DFT results

a-W–B (79 at.% W and 21 at.% B)
functional: r2SCAN
remark: a learned potential made the glass
isochoric specific heat capacity from harmonic phonons at 500 K: 0.160 J g⁻¹ K⁻¹
isochoric specific heat capacity from harmonic phonons at 600 K: 0.163 J g⁻¹ K⁻¹

non-crystalline Ge–Te–Se (13 at.% Ge, 37 at.% Te and 50 at.% Se)
functional: r2SCAN+rVV10
remark: a learned potential made the glass
isochoric specific heat capacity from harmonic phonons at 500 K: 0.256 J g⁻¹ K⁻¹
isochoric specific heat capacity from harmonic phonons at 600 K: 0.257 J g⁻¹ K⁻¹

non-crystalline hafnium titanium oxide (Hf$_{0.6}$Ti$_{0.4}$O$_{2}$)
functional: r2SCAN+rVV10
remark: a learned potential made the glass
isochoric specific heat capacity from harmonic phonons at 500 K: 0.419 J g⁻¹ K⁻¹
isochoric specific heat capacity from harmonic phonons at 600 K: 0.434 J g⁻¹ K⁻¹

non-crystalline Ag–Te–Se (5 at.% Ag, 25 at.% Te and 70 at.% Se)
functional: r2SCAN+rVV10
remark: a learned potential made the glass
isochoric specific heat capacity from harmonic phonons at 100 K: 0.210 J g⁻¹ K⁻¹
isochoric specific heat capacity from harmonic phonons at 150 K: 0.238 J g⁻¹ K⁻¹
isochoric specific heat capacity from harmonic phonons at 200 K: 0.250 J g⁻¹ K⁻¹
isochoric specific heat capacity from harmonic phonons at 250 K: 0.257 J g⁻¹ K⁻¹
isochoric specific heat capacity from harmonic phonons at room temperature: 0.260 J g⁻¹ K⁻¹
isochoric specific heat capacity from harmonic phonons at 400 K: 0.264 J g⁻¹ K⁻¹

amorphous Hf64Si36 oxide
functional: r2SCAN+rVV10
remark: a learned potential made the glass
isochoric specific heat capacity from harmonic phonons at 100 K: 0.136 J g⁻¹ K⁻¹
isochoric specific heat capacity from harmonic phonons at 150 K: 0.204 J g⁻¹ K⁻¹
isochoric specific heat capacity from harmonic phonons at 200 K: 0.258 J g⁻¹ K⁻¹
isochoric specific heat capacity from harmonic phonons at 250 K: 0.300 J g⁻¹ K⁻¹
isochoric specific heat capacity from harmonic phonons at room temperature: 0.333 J g⁻¹ K⁻¹
isochoric specific heat capacity from harmonic phonons at 400 K: 0.379 J g⁻¹ K⁻¹

non-crystalline titanium silicon oxide (Ti$_{0.89}$Si$_{0.11}$O$_{2}$)
functional: r2SCAN+rVV10
remark: a learned potential made the glass
isochoric specific heat capacity from harmonic phonons at 100 K: 0.243 J g⁻¹ K⁻¹
isochoric specific heat capacity from harmonic phonons at 150 K: 0.395 J g⁻¹ K⁻¹
isochoric specific heat capacity from harmonic phonons at 200 K: 0.518 J g⁻¹ K⁻¹
isochoric specific heat capacity from harmonic phonons at 250 K: 0.612 J g⁻¹ K⁻¹
isochoric specific heat capacity from harmonic phonons at room temperature: 0.683 J g⁻¹ K⁻¹
isochoric specific heat capacity from harmonic phonons at 400 K: 0.778 J g⁻¹ K⁻¹

a-Co–Fe–B–C (37 at.% Co, 30 at.% Fe, 28 at.% B and 5 at.% C)
functional: r2SCAN
remark: a learned potential made the glass
isochoric specific heat capacity from harmonic phonons at 500 K: 0.547 J g⁻¹ K⁻¹
isochoric specific heat capacity from harmonic phonons at 600 K: 0.560 J g⁻¹ K⁻¹

non-crystalline Si-B-Al-O-N (cation ratio Si:B:Al = 62:28:10, N/(N+O) = 0.62)
functional: r2SCAN+rVV10
remark: a learned potential made the glass
isochoric specific heat capacity from harmonic phonons at 100 K: 0.195 J g⁻¹ K⁻¹
isochoric specific heat capacity from harmonic phonons at 150 K: 0.352 J g⁻¹ K⁻¹
isochoric specific heat capacity from harmonic phonons at 200 K: 0.497 J g⁻¹ K⁻¹
isochoric specific heat capacity from harmonic phonons at 250 K: 0.626 J g⁻¹ K⁻¹
isochoric specific heat capacity from harmonic phonons at room temperature: 0.737 J g⁻¹ K⁻¹
isochoric specific heat capacity from harmonic phonons at 400 K: 0.908 J g⁻¹ K⁻¹